When an N vacancy in a stack of amorphous HfO2 between TiN(001) electrodes (in the electrode's outer plane at interface 1, at a site bonded to 5 Ti, 8.6×10¹³ per cm²) is calculated with HSE06 (remark: one site in one model; not checked against measurements), the formation energy at the electrode's Fermi level (against N2 molecules) is 2.46 eV.
We ran LAK on Al on Zr's site in a stack of monoclinic ZrO2(010) between TiN(001) electrodes with 5.5 more O per nm² (10.8 Å from the electrode's outer plane at interface 1, in the monoclinic ZrO2, at a site bonded to 7 O, 9.2×10¹³ per cm²) (remark: one site in one model; not checked against measurements) and found that its formation energy at the electrode's Fermi level (against fcc Al and hcp Zr) is 2.60 eV.
When N substituting for O in an orthorhombic Hf0.5Zr0.5O2 stack between TiN(111) electrodes with 5.6 nm⁻² excess O (mixed Ti/Zr site (3 Ti, 1 Zr), 1.3 Å from the electrode's outermost plane at interface 2, 6.3×10¹³ cm⁻²) is calculated with HSE06 (remark: one site in one model; run without spin; not checked against measurements), the formation energy at the electrode's Fermi level (against N2 molecules and O2 molecules) is 2.17 eV.
We ran r2SCAN on interstitial H in an amorphous HfO2 stack with W(110) electrodes on both sides and 6.2 extra O per nm² (1.2 Å from the terminating plane of the electrode at interface 1, density per area 8.8×10¹³ cm⁻²) (remark: one site in one model; not checked against measurements) and found that its formation energy at the electrode's Fermi level (against H2 molecules) is -0.54 eV.
When C-for-O substitution in a monoclinic HfO2(001) stack with TaN(001) electrodes on both sides (mixed Hf/Ta site (2 Hf, 1 Ta), 2.2 Å from the electrode's outermost plane at interface 1, 7.5×10¹³ cm⁻²) is calculated with LAK (remark: one site in one model; not checked against measurements), the formation energy at the electrode's Fermi level (against graphite and O2 molecules) is 5.11 eV.
When an extra H atom at an interstitial site in a stack of amorphous HfO2 between Ti3AlC(001) electrodes (0.9 Å from the terminating plane of the electrode at interface 1, density per area 7.2×10¹³ cm⁻²) is calculated with PBEsol (remark: one site in one model; not checked against measurements), the formation energy at the electrode's Fermi level (against H2 molecules) is -0.46 eV.
We ran r2SCAN on C doping on the O site in an amorphous Al2O3 capacitor stack with Mo(110) electrodes on both sides (topmost electrode plane facing the oxide at interface 1, 1 Al + 3 Mo ligands, N_s = 8.9×10¹³ cm⁻²) (remark: one site in one model; the defect moves or rebonds away from this site; not checked against measurements) and found that its formation energy at the electrode's Fermi level (against graphite and O2 molecules) is 4.71 eV.